Simulation summary

an extra Ru atom in amorphous TeO2 (charge +2, mean over cells' lowest sites) was studied in r2SCAN (remark: this method missed its lab check; a learned potential made the glass), where its shortest interatomic distance from Ru equals 1.92 Å. Within RPBE, a near-interface Ga dangling bond with three N back-bonds at SiO<sub>2</sub> on both polar faces of Al<sub>0.25</sub>Ga<sub>0.75</sub>N (0.6 Å into the Al0.25Ga0.75N from interface 1, the metal face, (0001), of Al0.25Ga0.75N against SiO2, total charge 0, reaction: Ga-F + H2O → Ga-OH + HF) (remark: one path at one site in one model; not checked against measurements) is found to have an activation barrier in the forward direction of 0.84 eV, a backward barrier of 0.02 eV and a reaction energy ΔE<sub>r</sub> (E<sub>FS</sub> − E<sub>IS</sub>) of 0.82 eV.